First-principles data

At the GGA-PBEsol level, a (010) slab of Cl1 Cs1 F2 (Pnnm, No. 58) (7.6 Å film) shows an electron affinity of 3.07 eV.